{"formula": "orthorhombic SrLaCuTeS2", "sg": "Cmcm", "xc": "r²SCAN+rVV10", "effective electron mass in the a direction [m_e]": 0.44, "electron effective mass along c [m_e]": 1.0, "m_e*[010] [m_e]": 2.0}
{"formula": "monoclinic Y2BeAlBO7", "sg": "P21", "xc": "r²SCAN", "m_e*[010] [m_e]": 0.92, "effective mass of electrons at an angle of 21° to [10−1] [m_e]": 1.0, "effective mass of electrons at an angle of 3° to [101] [m_e]": 1.1}
{"formula": "monoclinic CaMo2O4", "sg": "Cm", "xc": "r²SCAN+U", "m_e*[010] [m_e]": 1.8, "effective electron mass in the a direction [m_e]": 39}
{"formula": "monoclinic CsRbTl2Br4", "sg": "P2/m", "xc": "r²SCAN+rVV10", "m_n* at 2° to the bc-plane normal [m_e]": 0.71, "effective electron mass m*_e (⊥ to that direction) [m_e]": 0.41}
{"formula": "BaBiO(BO3)", "sg": "Pnma", "xc": "r²SCAN", "electron effective mass along c [m_e]": 0.55, "m_e*[010] [m_e]": 0.74, "effective electron mass in the a direction [m_e]": 1.6}
{"formula": "rhombohedral Rb3Tm3NpS8", "sg": "R-3m", "xc": "r²SCAN+rVV10", "m_n* parallel to the (001) plane [m_e]": 2.4}
{"formula": "monoclinic Rb5NaF6", "sg": "C2/m", "xc": "r²SCAN", "m_e*[010] [m_e]": 0.51, "effective electron mass m*_e (⊥ to that direction) [m_e]": 0.50}
{"formula": "orthorhombic CsAgUS3", "sg": "Cmcm", "xc": "r²SCAN+rVV10", "electron effective mass along c [m_e]": 1.1, "effective electron mass in the a direction [m_e]": 4.4}